Computed values

rutile titanium(IV) oxide in #136, iron at the titanium position, charge state +2, S = 2, approximately Cs symmetry; HSE06 hybrid DFT; summed spin population Σρ(Fe) 2.54 electrons; summed spin population Σρ(O) 1.51 electrons; summed spin population Σρ(Ti) -0.05 electrons
Ti(NMe2)4 adsorbed on bare Mo(110), coverage 0.89 × 10¹⁴ cm⁻², molecular state; rev-vdW-DF2 (remark: the same calculation in r2SCAN+rVV10 missed its lab check); adsorption energy, negative when adsorption is favourable -3.11 eV
the reaction cyclo[CH2CH2CH2CH2CH2CH2CH2CH2]* → cyclo[CH2CH2CH2CH2CH2CH2CH2CH]* + H* on Rh(211); rev-vdW-DF2 (remark: this method missed its lab check); activation energy from the adsorbed reactant 0.49 eV; TS energy vs. gas-phase reactant -0.47 eV
amorphous In-Ga oxide (In:Ga = 3:1), In atom (bonded to 6 O; 3.87 Å from the defect) at interstitial H (charge -1; as H on metal; nearest metals In at 1.8 Å, In at 1.9 Å, Ga at 3.1 Å, In at 3.2 Å and In at 3.4 Å); r2SCAN meta-GGA (remark: not checked against measurements; a learned potential made the glass; usually not the lowest form at this charge; includes a lasting rearrangement of the glass; without the cell's charged background, about 0.2 eV higher per unit of positive charge; with the core hole its sign may differ); ΔE_B(In 1s, initial state) with respect to the pristine-film In average -0.44 eV; initial-state ΔBE(In 1s) vs. the same atom without the defect -0.24 eV
H-terminated Si(111) (one H per surface Si atom), etch step (*Si)Si(OH)3 + HF(g) → *SiH + SiF(OH)3(g) (HF breaking the last Si-Si back bond), 1.15 nm² supercell; transition-state theory on HSE06-D3(BJ)//r²SCAN+rVV10 with a ωB97M-V cluster correction (remark: r2SCAN+rVV10 missed its lab check on barriers); common logarithm of the rate in s⁻¹ per empty site for crossing the barrier from the gas at 1 Torr and 25 °C -18.4; common logarithm of the rate in s⁻¹ per empty site for crossing the barrier from the gas at 1 Torr and 250 °C -9.7; common logarithm of the rate in s⁻¹ per empty site for crossing the barrier from the gas at 1 Torr and 600 °C -5.0; common logarithm of the rate coefficient in s⁻¹ for crossing the barrier from the adsorbed state at 25 °C -16.0; common logarithm of the rate coefficient in s⁻¹ for crossing the barrier from the adsorbed state at 250 °C -4.0; common logarithm of the rate coefficient in s⁻¹ for crossing the barrier from the adsorbed state at 600 °C 2.5
amorphous 4:2:3 indium-gallium-zinc oxide, O atom (bonded to 2 Ga and 1 Zn; 3.81 Å from the defect) at interstitial H (charge -1; as a hydroxyl; nearest metals Ga at 2.2 Å, Zn at 2.2 Å, Ga at 2.5 Å, Zn at 2.6 Å and In at 3.1 Å); r2SCAN meta-GGA (remark: not checked against measurements; a learned potential made the glass; metals trap two of the electrons, and in HSE06 such forms are almost never as stable as charge +1; includes a lasting rearrangement of the glass; without the cell's charged background, about 0.2 eV higher per unit of positive charge; with the core hole its sign may differ); ΔE_B(O 1s, initial state) with respect to the pristine-film O average -0.25 eV; initial-state ΔBE(O 1s) vs. the same atom without the defect -0.66 eV
N on O's site in a stack of amorphous SiO2 between TiN(001) electrodes with 1.7 more O per nm², 9.7 Å from the electrode's outer plane at interface 1, in the amorphous SiO2, at a site bonded to 2 Si, 8.6×10¹³ per cm²; LAK (remark: one site in one model; a level is partly filled, so the charge isn't a whole one); number of electrons donated to the metal gate by the defect, Bader partitioning -0.38; Bader charge of the N atom -2.21 e
the aqueous cleavage of the Ga-N bond of Ga(OH)2(H2O)-NH2 (a cluster model of GaN) by acid hydrolysis with H3O⁺, 3 further explicit waters, etchant at 1 mol/L, hydrolysis; PBE0-D3(BJ)/SMD//B3LYP-D4 (remark: this method missed its lab check; the change with temperature is unreliable; the metal has fewer neighbors than in many solids, so may react far more easily than its film; the metal may hold too few waters; ωB97M-V's barriers on metals are below measured ones); log10 k (Eyring, per bond, k in s⁻¹, 80 °C, 1 M etchant) 5.5; log10 k (Eyring, per bond, k in s⁻¹, 160 °C, 1 M etchant) 5.0